According to LDA (VWN), Sr3CaS2Cl4 (#6) (remark: doubtful: it includes the strain energy of another functional's geometry) has an energy of mixing ΔE_mix (reference states: Ca2SCl2 and Sr2SCl2, both in space group R-3m) of 6.141 meV/atom.